Computed values

| formula | space group | case | theory | remark | E_surf [J m-2] | expt. |
|---|---|---|---|---|---|---|
| Zr₅RuCo₄ | No. 123 | (110) slab, 9.0 Å slab | DFT (PBEsol) | - | 1.8 | - |
| Sc5GeTe5 | C2/m | (100) surface, 18.1 Å film | DFT (r2SCAN) | - | 1.0 | - |
| Ta2WGe6 | C222 | (001) surface, 20.1 Å film | SCAN+rVV10 | doubtful: it includes the strain energy of another functional's geometry | 1.9 | - |
| PdAg4Zn5 | P4/mmm | (101) surface, 9.1 Å film | MACE-MPA-0 (machine-learned potential) | - | 1.0 | - |
| ordered Sc₀.₄In₀.₆N | No. 160 | (11-20) slab, 5.2 Å slab | optPBE-vdW | doubtful: it includes the strain energy of another functional's geometry | 1.6 | - |
| Fr₂NaAsBr₆ | No. 225 | (110) slab, 11.7 Å slab | DFT (r2SCAN) | - | 0.2 | - |
| Sc₆RhAs₂ | No. 189 | (10-10) slab, 6.3 Å slab | r2SCAN+SOC | doubtful: it includes the strain energy of another functional's geometry | 1.0 | - |
| Hf₂TiN | No. 71 | (010) slab, 10.2 Å slab | PET-MAD-S 1.6 (machine-learned potential) | - | 2.1 | - |
| ordered Ga₀.₂Al₀.₈N | No. 82 | (100) slab, 10.4 Å slab | hybrid DFT (HSE06) | - | 4.3 | - |
| Y₃Cu₄Zn₂ | No. 12 | (010) slab, 8.5 Å slab | MACE-MPA-0 (machine-learned potential) | - | 1.1 | - |
| Co₂AgAl | No. 156 | (11-20) slab, 5.4 Å slab | hybrid DFT (HSE06) | doubtful: it includes the strain energy of another functional's geometry | 1.4 | - |
| YCoAl₂ | No. 63 | (001) slab, 10.5 Å slab | r2SCAN+rVV10+SOC | doubtful: it includes the strain energy of another functional's geometry | 1.8 | - |
| PdCuAl₂ | No. 225 | (110) slab, 12.7 Å slab | DFT (LDA) | doubtful: it includes the strain energy of another functional's geometry | 1.4 | - |
| Ta₂VSi₂ | No. 127 | (100) slab, 9.7 Å slab | PET-OMat-S (machine-learned potential) | - | 2.5 | - |
| TiRu2Ni3Al4 | P4mm | (110) surface, 4.2 Å film | SevenNet-l3i5 (machine-learned potential) | - | 1.7 | - |
| HgSbAs | No. 160 | (11-20) slab, 7.8 Å slab | TM | doubtful: it includes the strain energy of another functional's geometry | 0.3 | - |
| LaPtAlSi2 | I4mm | (100) surface, 6.5 Å film | DFT (PBEsol) | - | 1.2 | - |
| rutile TiO2 | P42/mnm | (110) surface, 6.5 Å film | DFT (PBEsol) | - | 0.4 | TiO2 (rutile, P42/mnm): mean surface energy = 2.2 J/m² (calorimetry) |
| GaAl₃As₃Sb | No. 156 | (11-20) slab, 8.2 Å slab | MACE-MPA-0 (machine-learned potential) | - | 0.5 | - |
| Zr₂Ge | No. 129 | (001) slab, 7.7 Å slab | DFT (LDA) | doubtful: it includes the strain energy of another functional's geometry | 1.9 | - |
| Cu₃SbTe₄ | No. 31 | (010) slab, 14.6 Å slab | DFT (r2SCAN) | - | 0.3 | - |
| CdZn₄Se₂Te₃ | No. 8 | (010) slab, 4.2 Å slab | r2SCAN+D3(BJ)-ATM+SOC | doubtful: it includes the strain energy of another functional's geometry | 0.4 | - |
| BaSe₂S | No. 113 | (100) slab, 7.1 Å slab | DFT (PBEsol) | - | 0.4 | - |
| CaAgGa₄ | No. 12 | (001) slab, 15.5 Å slab | DFT (PBEsol) | - | 1.0 | - |